Calculations on Si: silicon with 1 C and 2 Si added, structure 7fd82e with PBEsol yield an energy change from the start of 0.91 eV.